[DFT-PBEsol] cubic iron [#229], [110] tensile deformation with full transverse and shear relaxation: ε_trans along [001] at ε_axial = +1% = -0.5 %, ε_trans along [001] at ε_axial = +2.5% = -1.1 %, ε_trans along [001] at ε_axial = +5% = -1.9 %, ε_trans along [001] at ε_axial = +7.5% = -2.6 %, ε_trans along [001] at ε_axial = +10% = -3.4 %, ε_trans along [001] at ε_axial = +12.5% = -4.1 %
[DFT-r2SCAN] SiC [F-43m], under a constant hydrostatic tension of 2 GPa, in tension along [100], other stresses relaxed, stress and strain counted from the hydrostatic state: lateral strain ε_lat normal to the plane containing the load axis and [010] at 15% longitudinal tensile strain = -2.0 %, lateral strain ε_lat normal to the plane containing the load axis and [010] at 17.5% longitudinal tensile strain = -2.1 %, lateral strain ε_lat normal to the plane containing the load axis and [010] at 20% longitudinal tensile strain = -2.1 %, lateral strain ε_lat normal to the plane containing the load axis and [010] at 22.5% longitudinal tensile strain = -2.0 %, lateral strain ε_lat normal to the plane containing the load axis and [010] at 25% longitudinal tensile strain = -1.8 %, lateral strain ε_lat normal to the plane containing the load axis and [010] at 27.5% longitudinal tensile strain = -1.5 %
[DFT-r2SCAN] cubic table salt [#225], [111] tensile deformation with full transverse and shear relaxation (remark: past the first instability in r2SCAN): ε_trans along [1-10] at ε_axial = +22.5% = -3.4 %, ε_trans along [1-10] at ε_axial = +25% = -3.5 %, ε_trans along [1-10] at ε_axial = +27.5% = -3.4 %, ε_trans along [1-10] at ε_axial = +30% = -3.3 %, ε_trans along [1-10] at ε_axial = +32.5% = -3.1 %, ε_trans along [1-10] at ε_axial = +35% = -2.9 %
[DFT-r2SCAN] indium(III) phosphide [#216], ordered alloy with C substituting for 1 of 8 In atoms, In7CP8 (R3m), uncharged cell, stretched in the [111] direction with all other strains free to relax (remark: the cell distorts with no load, and only one orientation of that was followed): lateral strain ε_lat normal to the plane containing the load axis and [1-10] at 15% longitudinal tensile strain = -2.0 %, lateral strain ε_lat normal to the plane containing the load axis and [1-10] at 16.7% longitudinal tensile strain = -1.9 %, lateral strain ε_lat normal to the plane containing the load axis and [1-10] at 17.5% longitudinal tensile strain = -1.8 %, lateral strain ε_lat normal to the plane containing the load axis and [1-10] at 18.1% longitudinal tensile strain = -1.8 %
[DFT-r2SCAN] ruthenium metal [#194], ordered alloy with Cd substituting for 1 of 16 Ru atoms, Ru15Cd (P-6m2), uncharged cell, stretched in the [0001] direction with all other strains free to relax (remark: run without spin, though a magnetic state lies lower at the highest stress): ε_trans along [2-1-10] at ε_axial = +15% = -2.8 %, ε_trans along [2-1-10] at ε_axial = +17.5% = -3.2 %
[DFT-r2SCAN] cubic niobium monocarbide [#225], [110] tensile deformation with full transverse and shear relaxation (remark: past the first instability in r2SCAN): lateral strain ε_lat normal to the plane containing the load axis and [001] at 10% longitudinal tensile strain = -2.8 %, lateral strain ε_lat normal to the plane containing the load axis and [001] at 12.5% longitudinal tensile strain = -3.4 %, lateral strain ε_lat normal to the plane containing the load axis and [001] at 15% longitudinal tensile strain = -4.1 %, lateral strain ε_lat normal to the plane containing the load axis and [001] at 17.5% longitudinal tensile strain = -4.9 %, lateral strain ε_lat normal to the plane containing the load axis and [001] at 20% longitudinal tensile strain = -5.7 %, lateral strain ε_lat normal to the plane containing the load axis and [001] at 22.5% longitudinal tensile strain = -6.5 %
[DFT-r2SCAN] Cu [Fm-3m], ordered alloy with Mg on 1 of 16 Cu sites, neutral Cu15Mg cell of symmetry Im-3m, in tension along [110], other stresses relaxed: ε_trans along [001] at ε_axial = +1% = -0.9 %, ε_trans along [001] at ε_axial = +2.5% = -2.2 %, ε_trans along [001] at ε_axial = +5% = -4.6 %, ε_trans along [001] at ε_axial = +6.2% = -6.0 %, ε_trans along [001] at ε_axial = +7% = -6.8 %, ε_trans along [001] at ε_axial = +7.5% = -7.4 %
[DFT-r2SCAN] rhombohedral gallium(III) oxide [#167], corundum prototype, [0001] tensile test, uniaxial stress state: ε_trans along [2-1-10] at ε_axial = +1% = -0.2 %, ε_trans along [2-1-10] at ε_axial = +2.5% = -0.6 %, ε_trans along [2-1-10] at ε_axial = +5% = -1.1 %, ε_trans along [2-1-10] at ε_axial = +7.5% = -1.5 %, ε_trans along [2-1-10] at ε_axial = +10% = -1.9 %
[DFT-r2SCAN] hexagonal rhenium [#194], [10-10] tensile deformation with full transverse and shear relaxation (remark: in r2SCAN the structure is unstable, or nearly so, even before it's strained): lateral strain ε_lat normal to the plane containing the load axis and [-12-10] at 15% longitudinal tensile strain = -4.3 %, lateral strain ε_lat normal to the plane containing the load axis and [-12-10] at 17.5% longitudinal tensile strain = -5.1 %, lateral strain ε_lat normal to the plane containing the load axis and [-12-10] at 20% longitudinal tensile strain = -5.8 %, lateral strain ε_lat normal to the plane containing the load axis and [-12-10] at 22.5% longitudinal tensile strain = -6.7 %, lateral strain ε_lat normal to the plane containing the load axis and [-12-10] at 25% longitudinal tensile strain = -7.6 %, lateral strain ε_lat normal to the plane containing the load axis and [-12-10] at 27.5% longitudinal tensile strain = -8.7 %
[DFT-r2SCAN] tungsten [#229], ordered alloy with Se substituting for 1 of 16 W atoms, W15Se (Pm-3m), neutral cell, [100] uniaxial tension with lateral and shear stresses relaxed: ε_trans along [010] at ε_axial = +1% = -0.3 %, ε_trans along [010] at ε_axial = +2.5% = -0.7 %, ε_trans along [010] at ε_axial = +5% = -1.5 %, ε_trans along [010] at ε_axial = +7.5% = -2.2 %, ε_trans along [010] at ε_axial = +10% = -3.0 %, ε_trans along [010] at ε_axial = +12.5% = -3.8 %
[DFT-r2SCAN] TiB2 [P6/mmm], AlB2-type structure, in tension along [2-1-10], other stresses relaxed (remark: past the first instability in r2SCAN): ε_trans along [0001] at ε_axial = +20% = -2.7 %, ε_trans along [0001] at ε_axial = +22.5% = -3.0 %, ε_trans along [0001] at ε_axial = +25% = -3.1 %, ε_trans along [0001] at ε_axial = +27.5% = -3.3 %, ε_trans along [0001] at ε_axial = +30% = -3.5 %, ε_trans along [0001] at ε_axial = +32.5% = -3.6 %
[DFT-r2SCAN] cubic iron monoaluminide [#221], [111] tensile deformation with full transverse and shear relaxation (remark: a lower, probably false magnetic state was set aside; run without spin, though a magnetic state lies lower at the highest stress; past the first instability in r2SCAN): lateral strain ε_lat normal to the plane containing the load axis and [1-10] at 17.5% longitudinal tensile strain = -3.3 %, lateral strain ε_lat normal to the plane containing the load axis and [1-10] at 20% longitudinal tensile strain = -3.8 %, lateral strain ε_lat normal to the plane containing the load axis and [1-10] at 22.5% longitudinal tensile strain = -4.3 %, lateral strain ε_lat normal to the plane containing the load axis and [1-10] at 25% longitudinal tensile strain = -4.7 %, lateral strain ε_lat normal to the plane containing the load axis and [1-10] at 27.5% longitudinal tensile strain = -5.1 %, lateral strain ε_lat normal to the plane containing the load axis and [1-10] at 30% longitudinal tensile strain = -5.6 %
[DFT-r2SCAN] TiN [Fm-3m], ordered alloy with Si on 1 of 8 Ti sites, neutral Ti7SiN8 cell of symmetry Fm-3m, in tension along [100], other stresses relaxed: lateral strain ε_lat normal to the plane containing the load axis and [010] at 13.8% longitudinal tensile strain = -2.0 %
[r2SCAN+rVV10] orthorhombic phosphorus [#64], black-phosphorus type, lattice parameters a < c < b, tensile strain along [100] with other stresses relaxed: lateral strain ε_lat normal to the plane containing the load axis and [010] at 1% longitudinal tensile strain = -0.7 %, lateral strain ε_lat normal to the plane containing the load axis and [010] at 2.5% longitudinal tensile strain = -1.9 %, lateral strain ε_lat normal to the plane containing the load axis and [010] at 5% longitudinal tensile strain = -4.0 %, lateral strain ε_lat normal to the plane containing the load axis and [010] at 7.5% longitudinal tensile strain = -6.4 %, lateral strain ε_lat normal to the plane containing the load axis and [010] at 10% longitudinal tensile strain = -8.7 %, lateral strain ε_lat normal to the plane containing the load axis and [010] at 12.5% longitudinal tensile strain = -10.6 %
[DFT-PBEsol] Ni3Al [Pm-3m], L12 structure, in tension along [100], other stresses relaxed (remark: past the first instability in PBEsol): ε_trans along [010] at ε_axial = +12.5% = -3.6 %, ε_trans along [010] at ε_axial = +15% = -4.0 %, ε_trans along [010] at ε_axial = +17.5% = -4.4 %, ε_trans along [010] at ε_axial = +20% = -4.7 %, ε_trans along [010] at ε_axial = +22.5% = -5.1 %, ε_trans along [010] at ε_axial = +25% = -5.3 %
[DFT-r2SCAN] cubic platinum dialuminide [#225], CaF2-type, uniaxial tensile stress along [100] superimposed on a fixed hydrostatic pressure of 8 GPa, other stresses relaxed, stress and strain measured from the pressurized state (remark: past the first instability in r2SCAN): ε_trans along [010] at ε_axial = +25% = -8.8 %, ε_trans along [010] at ε_axial = +27.5% = -9.4 %, ε_trans along [010] at ε_axial = +30% = -10.0 %, ε_trans along [010] at ε_axial = +32.5% = -10.5 %, ε_trans along [010] at ε_axial = +35% = -10.9 %, ε_trans along [010] at ε_axial = +37.5% = -11.4 %
[DFT-r2SCAN] Pt2Si [I4/mmm], in tension along [100], other stresses relaxed: lateral strain ε_lat normal to the plane containing the load axis and [010] at 1% longitudinal tensile strain = -0.3 %, lateral strain ε_lat normal to the plane containing the load axis and [010] at 2.5% longitudinal tensile strain = -0.5 %, lateral strain ε_lat normal to the plane containing the load axis and [010] at 5% longitudinal tensile strain = -0.8 %, lateral strain ε_lat normal to the plane containing the load axis and [010] at 7.5% longitudinal tensile strain = -1.1 %, lateral strain ε_lat normal to the plane containing the load axis and [010] at 8.8% longitudinal tensile strain = -1.2 %, lateral strain ε_lat normal to the plane containing the load axis and [010] at 9.4% longitudinal tensile strain = -1.2 %
[DFT-r2SCAN] cubic gallium antimonide [#216], compressed along the [110] axis, cell otherwise free to relax: transverse strain along [001] at 12% compressive strain = 4.8 %, transverse strain along [001] at 14% compressive strain = 5.7 %, transverse strain along [001] at 14.6% compressive strain = 5.5 %, transverse strain along [001] at 16% compressive strain = 5.3 %
[DFT-r2SCAN] CuAl2 [I4/mcm], C16 structure, in tension along [001], other stresses relaxed: ε_trans along [100] at ε_axial = +7.5% = -2.1 %
[DFT-r2SCAN] cubic indium(III) oxide [#206], bixbyite, tensile strain along [110] with the remaining stresses zero: ε_trans along [001] at ε_axial = +15% = -4.9 %, ε_trans along [001] at ε_axial = +16.2% = -5.3 %, ε_trans along [001] at ε_axial = +17.5% = -5.5 %
[DFT-r2SCAN] cubic hafnium monocarbide [#225], [111] tensile deformation with full transverse and shear relaxation: ε_trans along [1-10] at ε_axial = +1% = -0.2 %, ε_trans along [1-10] at ε_axial = +2.5% = -0.5 %, ε_trans along [1-10] at ε_axial = +5% = -0.9 %, ε_trans along [1-10] at ε_axial = +7.5% = -1.2 %, ε_trans along [1-10] at ε_axial = +10% = -1.5 %, ε_trans along [1-10] at ε_axial = +12.5% = -1.8 %
[DFT-r2SCAN] tetragonal titania [#141], anatase structure, uniaxial tension along [110], all other stress components relaxed: ε_trans along [001] at ε_axial = +1% = -0.4 %, ε_trans along [001] at ε_axial = +2.5% = -1.0 %, ε_trans along [001] at ε_axial = +5% = -2.0 %
[DFT-r2SCAN] hexagonal indium(III) nitride [#186], wurtzite-type, stretched along [0001] with transverse and shear stresses relaxed to zero: lateral strain ε_lat normal to the plane containing the load axis and [2-1-10] at 20% longitudinal tensile strain = -1.8 %
[DFT-r2SCAN] cubic copper iodide [#216], [100] tensile deformation with full transverse and shear relaxation (remark: past the first instability in r2SCAN): ε_trans along [010] at ε_axial = +60% = -10.3 %, ε_trans along [010] at ε_axial = +62.5% = -10.3 %, ε_trans along [010] at ε_axial = +65% = -10.3 %, ε_trans along [010] at ε_axial = +67.5% = -10.4 %, ε_trans along [010] at ε_axial = +70% = -10.6 %
[DFT-PBEsol] cubic equiatomic iron-cobalt [#221], [111] tensile deformation with full transverse and shear relaxation (remark: past the first instability in PBEsol): lateral strain ε_lat normal to the plane containing the load axis and [1-10] at 35% longitudinal tensile strain = -7.1 %
[DFT-r2SCAN] orthorhombic hafnium disilicide [#63], C49-type, c < a < b, uniaxial tensile stress along [001], other stress components zero (remark: past the first instability in r2SCAN): ε_trans along [100] at ε_axial = +12.5% = -2.8 %, ε_trans along [100] at ε_axial = +15% = -3.2 %, ε_trans along [100] at ε_axial = +17.5% = -3.6 %, ε_trans along [100] at ε_axial = +20% = -4.3 %, ε_trans along [100] at ε_axial = +22.5% = -4.8 %, ε_trans along [100] at ε_axial = +25% = -5.8 %
[DFT-r2SCAN] Mo3Si [Pm-3n], Cr3Si-type structure, in tension along [110], other stresses relaxed: lateral strain ε_lat normal to the plane containing the load axis and [001] at 1% longitudinal tensile strain = -0.4 %, lateral strain ε_lat normal to the plane containing the load axis and [001] at 2.5% longitudinal tensile strain = -0.9 %, lateral strain ε_lat normal to the plane containing the load axis and [001] at 5% longitudinal tensile strain = -1.8 %, lateral strain ε_lat normal to the plane containing the load axis and [001] at 7.5% longitudinal tensile strain = -2.6 %, lateral strain ε_lat normal to the plane containing the load axis and [001] at 10% longitudinal tensile strain = -3.4 %, lateral strain ε_lat normal to the plane containing the load axis and [001] at 12.5% longitudinal tensile strain = -4.1 %
[DFT-r2SCAN] BeSe [F-43m], in tension along [100], other stresses relaxed (remark: past the first instability in r2SCAN): lateral strain ε_lat normal to the plane containing the load axis and [010] at 45% longitudinal tensile strain = -3.3 %, lateral strain ε_lat normal to the plane containing the load axis and [010] at 47.5% longitudinal tensile strain = -3.2 %, lateral strain ε_lat normal to the plane containing the load axis and [010] at 50% longitudinal tensile strain = -3.0 %, lateral strain ε_lat normal to the plane containing the load axis and [010] at 52.5% longitudinal tensile strain = -2.9 %, lateral strain ε_lat normal to the plane containing the load axis and [010] at 55% longitudinal tensile strain = -2.9 %, lateral strain ε_lat normal to the plane containing the load axis and [010] at 57.5% longitudinal tensile strain = -2.9 %